Computed values

amorphous In-Ga-Zn-O (In:Ga:Zn = 1:2:1), O atom (bonded to 3 Ga; 3.64 Å from the defect) at an O vacancy holding one H (charge -1; as H on metal; the missing O was bonded to 1 In, 1 Ga and 1 Zn; nearest metals Ga at 1.8 Å, Zn at 2.1 Å, In at 2.6 Å, Zn at 3.0 Å and Ga at 3.2 Å) / LAK on r2SCAN geometries (remark: such values missed their lab check; a learned potential made the glass; it may ionize in a larger cell; metals trap two of the electrons, and in HSE06 such forms are almost never as stable as charge +1) / quadrupole coupling C_Q of ¹⁷O 5.11 MHz
adsorbate-free AlSb(110), neutral C atom on Sb's site, surface supercell of 1.61 nm² / r2SCAN+rVV10 / mean length of the C atom's bonds to the host (in the top atomic layer) 1.97 Å / mean length of the C atom's bonds to the host (in the second atomic layer) 2.01 Å / mean length of the C atom's bonds to the host (in the third atomic layer) 2.03 Å / mean length of the C atom's bonds to the host (in the fourth atomic layer) 2.03 Å / mean length of the C atom's bonds to the host (in the sixth atomic layer) 2.04 Å
SiO2 (amorphous, surface OH: 4.1 nm⁻²), band of the Si-O stretch of OH bonded to Si (the higher in wavenumber of 2 such; one mode per cell) at the reacting site before the step O-H* + O-HfCl3* → (O)2HfCl2* + HCl (earlier: HfCl4 binds at O-H and loses Cl as HCl), simulation cell of 1.5 nm² / PBEsol (remark: such values missed their lab check in r2SCAN+rVV10; one small patch, and a learned potential made the glass) / harmonic wavenumber 1039 cm-1
monoclinic ZrO2 (P21/c), Cl on O's site next to interstitial F, charge -1, spin 1/2, on the O site with 3 Zr at a mean 2.09 Å, about C1 symmetry, nucleus: Zr with 7 O at 2.04 to 2.35 Å and 1 Cl at 3.26 Å, 4.01 Å from the atom with the most spin / r2SCAN on HSE06 geometries / net spin on the atom (in its Voronoi cell) 0.033 electrons
CH3CH2CH2* → CH3CH2CH* + H* on Rh(100) / harmonic transition-state theory on optB88-vdW//rev-vdW-DF2 (remark: the same calculation in rev-vdW-DF2 missed its lab check on barriers) / log10 of the forward rate constant in s⁻¹ (200 °C) 10.8 / log10 of the forward rate constant in s⁻¹ (300 °C) 11.2 / log10 of the forward rate constant in s⁻¹ (400 °C) 11.5 / log10 of the backward rate constant in s⁻¹ (300 °C, per site at unit coverages) 8.0
Si(110), with one H on each top Si atom, then modified (added HF: 2.4 per nm²), recoil ejection of H from the surface, kick along the outward normal to the H atom, which has 1 H-Si bond to the surface and lies 0.70 Å below the highest atom, 1.25 nm² cell at 0 K / PBEsol on r2SCAN geometries (remark: the same calculation in r2SCAN missed its lab check on differences between elements' cohesive energies) / frozen-atom removal energy (to take neutral H far away with every atom frozen) 3.65 eV
InF3 (01-12), reaction In* + 3 F* + 3 Hacnac(g) → In vacancy + In(acnac)3(g) + 3 HF(g) (acnac = 4-iminopent-2-en-2-olate) at a top In atom (originally bonded to 6 F), cell area 1.17 nm² / HSE06-D3(BJ)//r2SCAN+rVV10 (remark: r2SCAN+rVV10 missed its lab check on which materials etch) / overall reaction energy per atom removed 3.66 eV
NiSi (Pnma), B migration by the interstitial mechanism / r2SCAN+rVV10 on rescaled r2SCAN geometries (remark: not checked against measurements; the barrier for three-dimensional diffusion is at rougher settings; one hop wasn't confirmed by a DFT saddle, so a barrier may be higher) / migration barrier for diffusion in three dimensions (without zero-point energy) 1.13 eV / migration barrier for diffusion in three dimensions (with zero-point energy from r2SCAN) 1.11 eV
theta-Al2O3, N(O)-F(O) associate, charge -1, spin 1/2, on the O site with 3 Al at a mean 1.83 Å and the O site with 4 Al at a mean 1.93 Å, about C1 symmetry, nucleus: O with 3 Al at 1.77 to 1.79 Å, 1.77 Å from the atom with the most spin / HSE06 (remark: this charge is never the stable one) / principal ¹⁷O hyperfine value (smallest in size) -150 MHz / principal ¹⁷O hyperfine value (middle in size) -152 MHz / principal ¹⁷O hyperfine value (largest in size) -186 MHz / core-polarization part of the isotropic ¹⁷O hyperfine coupling 6.14 MHz
gaseous InCl2(OH), name: dichloro(hydroxo)indium / binary-encounter-Bethe (BEB) theory on G0W0 levels//ωB97X-D3(BJ) (remark: this method missed its lab check) / peak total electron-impact ionization cross section 12.4 Å²
a-InGaZnO4 (cooling rate 270 K/ps), In atom (neighbours O at 2.06, 2.07, 2.15, 2.27 and 2.36 Å; nearest metal Zn at 3.05 Å; 5.45 Å from the defect) at an O vacancy holding one H (charge 0; as H on metal; the missing O was bonded to 2 In, 1 Ga and 1 Zn; nearest metals In at 2.1 Å, Zn at 2.2 Å, In at 2.3 Å, Ga at 3.2 Å and Ga at 3.4 Å) / HSE06 on r2SCAN geometries (remark: a learned potential made the glass; it may ionize in a larger cell; this form is never the stable one in HSE06) / net s spin on the atom (in its PAW sphere) 0.003 electrons / net p spin on the atom (in its PAW sphere) 0.001 electrons / net d spin on the atom (in its PAW sphere) 0.000 electrons
amorphous In-Ga-Zn oxide (In:Ga:Zn = 4:2:3), O atom (neighbours Ga at 1.91 Å (which has 4 O), Zn at 2.03 Å (4 O), In at 2.11 Å (4 O), In at 2.22 Å (5 O); 2.43 Å from the defect) at an O vacancy (charge +2; the missing O was bonded to 2 In, 1 Ga and 1 Zn; nearest metals In at 2.0 Å, Zn at 2.3 Å, Ga at 2.3 Å, In at 2.7 Å and In at 3.4 Å), 1 eV broadening, energy scale calibrated to ZnO's measured peak / r2SCAN with half a core hole (remark: such values missed their lab check; a learned potential made the glass; the structure isn't a minimum in HSE06) / onset of the O K-edge absorption (where the cross-section reaches 0.25 Mb) 532.01 eV / centroid of the O K-edge absorption (over 528 to 548 eV) 538.86 eV / peak energy of the O K-edge absorption (1st of 2 peaks) 537.4 eV / peak energy of the O K-edge absorption (2nd of 2 peaks) 542.4 eV
aqueous cleavage of the Si-Si bond of Si(OH)-Si across the dimer of a nine-atom cage cut from Si(100) and capped with H (a cluster model of silicon) by F⁻, 3 additional explicit water molecules, 1 M etchant, associative mechanism / PBE0-D3(BJ)/SMD//B3LYP-D4 (remark: this method missed its lab check) / Gibbs energy of the first transition state relative to the separated reactants (Si-F forms, 25 °C) 46.2 kJ/mol
atomic H adsorbed on Al-terminated γ-TiAl(110) precovered with 4.4 Al(CH3) per nm², A = 1.37 nm² / rev-vdW-DF2 / shortest bond from adsorbate H to surface Ti 1.87 Å / shortest bond from adsorbate H to surface Al 1.97 Å
β-Si3N4(0001), surface coverage 6.0 NH2 nm⁻² and 6.0 NH nm⁻², reaction N-SiH(NMe2)2* + NH2 → N-SiH(NH2)(NMe2)* + NMe2 (ligand's substitution by a radical; following N-H* + SiH(NMe2)3 → N-SiH(NMe2)2* + HNMe2; the grafted Si is bonded to one NH of the surface), surface supercell of 1.50 nm² / r2SCAN+rVV10 (remark: not checked against measurements) / reaction energy (from the separated reactants to the separated products) -0.60 eV / reaction energy (from the separated reactants to the adsorbed products, before desorption) -1.01 eV / desorption energy of the gaseous product 0.41 eV
one N2 molecule on free-standing monolayer h-BN with a ten-atom, two-ring pore whose 8 edge atoms are each terminated by one H, relaxed defect not equivalent on both faces, the upper face chosen by convention / HSE06-D3(BJ) on r2SCAN+rVV10 geometries (remark: r2SCAN+rVV10 missed its lab check on the few such cases measured) / adsorption energy (in its physisorption well on the upper side on the way in, negative if bound) -0.113 eV
amorphous In-Ga-Zn-O (In:Ga:Zn = 1:4:1), O atom (bonded to 3 Ga and 1 Zn; 2.61 Å from the defect) at an O vacancy (charge 0; the missing O was bonded to 2 Ga and 1 Zn; nearest metals Ga at 1.6 Å, Zn at 1.7 Å, Ga at 2.2 Å, Ga at 2.6 Å and In at 3.3 Å) / HSE06 on r2SCAN geometries (remark: such values missed their lab check; a learned potential made the glass) / quadrupole coupling C_Q of ¹⁷O -2.98 MHz
cleavage of SiH3CH3* into SiH2CH3* + H* on a NbSi2(10-12) slab terminated by Si and pre-covered by 7.8 CH3O per nm², A = 1.53 nm² / harmonic transition-state theory on optB88-vdW//rev-vdW-DF2 (remark: the same calculation in rev-vdW-DF2 missed its lab check on clean surfaces' barriers; the surface itself rearranges; an adsorbed state may be short-lived; the layer rearranges into a higher form than its reference, and a lower one may exist; the barrier may be far too high, as the top wasn't joined to the reactant; no saddle, as the path falls straight to the products) / log10 of the forward rate constant in s⁻¹ (200 °C) -3.0 / log10 of the forward rate constant in s⁻¹ (300 °C) -0.7 / log10 of the forward rate constant in s⁻¹ (400 °C) 0.9 / log10 of the backward rate constant in s⁻¹ (300 °C, per site at unit coverages) 8.2
wurtzite AlN (P63mc), Mo on Al's site, net spin 1 μB at charge +2 and 2 μB at charge +1 / r2SCAN (remark: such values missed their lab check) / relaxation energy (charge +2, from the geometry of charge +1) 0.71 eV / Huang Rhys factor (charge +2, from the geometry of charge +1) 9.5 / effective phonon energy (charge +2, along the +2/+1 configuration coordinate) 66 meV / relaxation energy (charge +1, from the geometry of charge +2) 0.72 eV / Huang Rhys factor (charge +1, from the geometry of charge +2) 9.9 / effective phonon energy (charge +1, along the +2/+1 configuration coordinate) 65 meV
an extra W atom in amorphous SiO2 of ordinary density, built by bond switching, charge +1, mean over cells' lowest sites / r2SCAN (remark: this method missed its lab check; the glass is a bond-switching model) / distance from W to its nearest atom 1.75 Å
Os (P63/mmc, No. 194), C(i) defect, CH4/H2 atmosphere at 1 bar per gas, in the absence of compound formation / RPBE on rescaled r2SCAN geometries (remark: the same calculation in r2SCAN missed its lab check on heats of solution) / log10 of the solubility in C atoms per host atom (100 °C) -48.9 / log10 of the solubility in C atoms per host atom (400 °C) -24.9 / log10 of the solubility in C atoms per host atom (800 °C) -13.5
dissociation of adsorbed HCOOH into adsorbed CHOH and O on CO-precovered Ir(111) (3.9 CO per nm²), A = 1.03 nm² / optB88-vdW//rev-vdW-DF2 (remark: not checked against measurements) / reaction energy (each species adsorbed separately) 0.35 eV
Al3Ir (P63/mmc, No. 194) / r2SCAN (remark: not checked against measurements) / bulk ballistic conductance per area at 300 K (along [2-1-10]) 0.235 ×10¹⁵ S/m²
cubic In2O3, O(i)-Ti(In) associate, charge -1, on the In site with 6 O at 2.13 to 2.23 Å, atom: Ti with 7 O at 1.81 to 2.61 Å, part of the defect / HSE06 ΔSCF on r2SCAN geometries (remark: such values missed their lab check, which had only other elements) / core-level Ti 2p binding-energy shift (relative to Ti on In's site at charge +1) -1.23 eV
zinc-blende AlAs (F-43m, No. 216), Te(As) defect, charge +1, atom: As with 4 Al at 2.43 to 2.46 Å, 4.1 Å from the defect / r2SCAN ΔSCF (remark: such values missed their lab check; one k-point can split like atoms by about 0.3 eV) / core-level As 3d binding-energy shift (relative to the perfect crystal) 0.36 eV / initial-state part of the As 3d shift (relative to the perfect crystal) 0.35 eV / final-state (screening) part of the As 3d shift (relative to the perfect crystal) 0.01 eV
N on O's site with added H near the interface of amorphous HfO2 on amorphous In3GaZn2O8, 2.6 Å into the amorphous In3GaZn2O8 from interface 1 / HSE06 (remark: one site in one model) / net spin moment (charge state +2) 0.00 μB
amorphous In-Zn-O with In:Zn = 1:2, O atom (bonded to 2 In and 2 Zn at 1.96 to 2.24 Å), non-defective cell, melt-quench realization 5 / HSE06 on r2SCAN geometries (remark: such values missed their lab check; a learned potential made the glass) / quadrupole coupling C_Q of ¹⁷O -1.83 MHz
ZnSe (F-43m) with Br on 3.12% of the Se sites (6.9×10²⁰ cm⁻³), periodic array of neutral dopants, at the undoped r2SCAN lattice, no spin-orbit coupling / r2SCAN (remark: the same calculation in HSE06 missed its lab check) / calculated change in the band gap (undoped host with as many electrons in jellium) -0.016 eV
silicon dangling bond with two Si neighbors and one O neighbor, near the interface between Si(001) and Al2O3, 0.6 Å into the Si from interface 1, the upper (001) face of Si against Al2O3, total charge 0, reaction: among the atoms of Si-H + HCl, a step that breaks Si-H and O-H and forms Si-Cl, Al-O and H-H / RPBE (remark: one path at one site in one model; a more direct path may be much lower; the products have a lower arrangement; not checked against measurements) / reverse barrier 0.58 eV
amorphous In-Ga-O with In:Ga = 2:1, O atom (neighbours Ga at 1.89 Å (which has 5 O), Ga at 1.90 Å (4 O), In at 2.18 Å (5 O)), no defects, quench #1, broadening = 1 eV, energy calibrated to expt. ZnO peak / r2SCAN with a full core hole (remark: such values missed their lab check; a learned potential made the glass) / onset of the O K-edge absorption (where the cross-section reaches 0.25 Mb) 532.10 eV / centroid of the O K-edge absorption (over 528 to 548 eV) 538.62 eV / peak energy of the O K-edge absorption (1st of 3 peaks) 534.2 eV / peak energy of the O K-edge absorption (2nd of 3 peaks) 538.2 eV / peak energy of the O K-edge absorption (3rd of 3 peaks) 546.2 eV
dissociation of adsorbed Si3H8 into adsorbed SiH3SiH2SiH2 and H on F-covered, Si-terminated tetragonal WSi2(112) (14.5 F nm⁻²), A = 1.24 nm² / harmonic transition-state theory on optB88-vdW//rev-vdW-DF2 (remark: the same calculation in rev-vdW-DF2 missed its lab check on clean surfaces' barriers; the layer has a lower arrangement that the search missed; the surface itself rearranges; counts from the reactant's rearranged layer; the top may be too high, as its layer is in a higher form than the reactant's; may include a further rebuilding of the surface) / log10 of the reaction probability per collision from the gas (300 °C, if the layer doesn't block it) -15.0
the gas-phase ion-pair formation e⁻ + FeCp(NH2) → Fe(NH2)⁺ + Cp⁻ + e⁻ / CCSD(T)//ωB97X-D3(BJ) (remark: not checked against measurements) / thermochemical threshold energy at 0 K 9.30 eV